First-principles data

Formula & Space group & System & Theory & Remark & Formation energy [eV] \\
\hline
InSc$_2$Mg & Cmcm, orthorhombic & neutral Sc-on-In antisite defect ($\mathrm{Sc_{In}}$), 32-atom cell, from the pure elements & hybrid DFT (HSE06) & doubtful: it includes the strain energy of another functional's geometry & 2.05 \\
IrMnBaAs$_2$ & I-4m2, tetragonal & neutral vacant Mn site ($\mathrm{Va_{Mn}}$), 25-atom cell, from the pure elements & PET-OMat-S (machine-learned potential) & not the ground state & 0.55 \\
Ti$_6$NO$_2$ & P-31m, trigonal & neutral vacant O site ($\mathrm{Va_{O}}$), 27-atom cell, from the pure elements & hybrid DFT (HSE06) & doubtful: it includes the strain energy of another functional's geometry & 5.25 \\
BiSnSc$_4$N$_2$ & P-6m2, hexagonal & neutral Sn-on-Sc antisite defect ($\mathrm{Sn_{Sc}}$) (site 1 of 2), 32-atom cell, from the pure elements & r²SCAN+SOC & doubtful: it includes the strain energy of another functional's geometry & 4.41 \\
beta-cristobalite SiO$_2$ & I-42d, tetragonal & neutral vacant O site ($\mathrm{Va_{O}}$), 24-atom cell, O-rich & DFT (LDA) & - & 5.54 \\
BiLa$_4$Te$_7$ & P-4m2, tetragonal & neutral Bi-on-Te antisite defect ($\mathrm{Bi_{Te}}$) (site 4 of 5), 24-atom cell, from the pure elements & DFT (r2SCAN) & - & 2.06 \\
In3GaAl2As6 & Cm & neutral Al-on-In antisite (site 1 of 3), 36-atom cell, from the pure elements & DFT (LDA) & doubtful: it includes the strain energy of another functional's geometry & -0.50 \\
Zn$_2$Hg$_2$OF$_6$ & Fd-3m, cubic & neutral vacant Zn site ($\mathrm{Va_{Zn}}$), 44-atom cell, from the pure elements & r²SCAN+rVV10 & - & 7.90 \\
Nb$_2$ZrSnS$_8$ & P3m1, trigonal & neutral vacant Nb site ($\mathrm{Va_{Nb}}$) (site 1 of 2), 48-atom cell, from the pure elements & r²SCAN+D3(BJ)-ATM & - & 4.66 \\
SrCu2B2O6 & I4/mcm & neutral F interstitial, 44-atom cell, from the pure elements & r²SCAN+D3(BJ)-ATM & not the ground state; doubtful: it includes the strain energy of another functional's geometry & -1.92 \\
PdPt$_9$Hf$_2$ & P4/mmm, tetragonal & neutral vacant Pt site ($\mathrm{Va_{Pt}}$) (site 3 of 4), 24-atom cell, from the pure elements & DFT (r2SCAN) & doubtful & 1.93 \\
AuGeAs2 & I-42d & neutral As vacancy, 32-atom cell, from the pure elements & PET-OMat-S (machine-learned potential) & - & 1.19 \\
TiSiC2 & P-4m2 & neutral C vacancy (next to 2 Si and 2 Ti), 32-atom cell, from the pure elements & MACE-MPA-0 (machine-learned potential) & - & 0.76 \\
Ag$_2$Pt$_3$ & P1, triclinic & neutral vacant Ag site ($\mathrm{Va_{Ag}}$) (site 3 of 4), 30-atom cell, Pt-rich & r²SCAN+SOC & doubtful: it includes the strain energy of another functional's geometry & 1.18 \\
MgKRbH$_4$ & I4mm, tetragonal & neutral vacant Mg site ($\mathrm{Va_{Mg}}$), 63-atom cell, from the pure elements & PET-OMat-S+D3(BJ) (machine-learned potential) & - & 4.46 \\
tetragonal ordered CdS₀.₂₅Se₀.₂₅Te₀.₅ & P4̄m2, no. 115 & neutral vacancy on the Se sublattice, 32-atom cell, from the pure elements & vdW-DF2 & doubtful: it includes the strain energy of another functional's geometry & 1.69 \\
Sn$_2$GeS$_2$Se$_4$ & P3m1, trigonal & neutral H in an interstitial position ($\mathrm{H_{i}}$), 36-atom cell, from the pure elements & r²SCAN+rVV10 & doubtful: it includes the strain energy of another functional's geometry & -0.09 \\
Cd6Se5Te & Pmm2 & neutral F interstitial, 24-atom cell, from the pure elements & DFT (PBEsol) & - & -1.87 \\
AuTi$_6$As$_2$ & P31m, trigonal & neutral C in an interstitial position ($\mathrm{C_{i}}$), 27-atom cell, from the pure elements & r²SCAN+SOC & doubtful: it includes the strain energy of another functional's geometry & 0.77 \\
Co$_2$Fe & P4/mmm, tetragonal & neutral vacant Fe site ($\mathrm{Va_{Fe}}$), 24-atom cell, Co-rich & DFT (PBEsol) & - & 1.76 \\
Ga3Al3N5P & Pm & neutral N vacancy (site 4 of 5), 24-atom cell, from the pure elements & vdW-DF-cx & doubtful: it includes the strain energy of another functional's geometry & 3.50 \\
LiOsCl6 & C2/m & neutral Cl-on-Li antisite, 32-atom cell, from the pure elements & DFT (LDA) & doubtful: it includes the strain energy of another functional's geometry & 3.63 \\
In$_2$CdS$_2$Se$_2$ & C2, monoclinic & neutral vacant In site ($\mathrm{Va_{In}}$) (site 1 of 2), 35-atom cell, from the pure elements & DFT (r2SCAN) & - & 5.48 \\
Ta2Nb3C2N3 & P3m1 & neutral C interstitial, 40-atom cell, from the pure elements & r²SCAN+SOC & doubtful & 0.84 \\
ordered CdS$_{0.5}$Se$_{0.5}$ & P-1, triclinic & neutral vacant Se site ($\mathrm{Va_{Se}}$) (site 2 of 2), 36-atom cell, from the pure elements & r²SCAN+D4+SOC & doubtful: it includes the strain energy of another functional's geometry & 2.49 \\
Al$_3$Ga$_3$InSb$_7$ & Imm2, orthorhombic & neutral vacant Ga site ($\mathrm{Va_{Ga}}$) (site 3 of 3), 28-atom cell, from the pure elements & PET-OMAD-S (machine-learned potential) & - & 2.36 \\
HfCu8In3 & P3m1 & neutral In vacancy (next to 12 Cu and 4 In), 36-atom cell, from the pure elements & hybrid DFT (HSE06) & doubtful: it includes the strain energy of another functional's geometry & 0.36 \\
Ga$_7$PSb$_6$ & P1, triclinic & neutral vacant Ga site ($\mathrm{Va_{Ga}}$) (site 1 of 7), 28-atom cell, from the pure elements & DFT (PBEsol) & - & 2.21 \\
AlInB$_2$P$_4$ & Pmm2, orthorhombic & neutral Al-on-P antisite defect ($\mathrm{Al_{P}}$) (site 2 of 3), 32-atom cell, from the pure elements & PET-OMat-S (machine-learned potential) & - & 1.09 \\
rhombohedral double perovskite TaBiBa$_2$O$_6$ & - & neutral vacant Bi site ($\mathrm{Va_{Bi}}$), 40-atom cell, from the pure elements & DFT (r2SCAN) & doubtful: the k-mesh, or the interpolation on it, may be too coarse & 4.50 \\
Nb$_2$Hf$_4$C$_3$N$_3$ & P2/m, monoclinic & neutral vacant Hf site ($\mathrm{Va_{Hf}}$) (site 2 of 2), 24-atom cell, from the pure elements & DFT (PBEsol) & - & 5.25 \\
CuPdTe$_4$ & P2/m, monoclinic & neutral vacant Pd site ($\mathrm{Va_{Pd}}$), 24-atom cell, from the pure elements & DFT (r2SCAN) & doubtful: the cells may differ in a second way, such as a distortion that only some of them made, so their differences needn't come from the stated change & 1.85 \\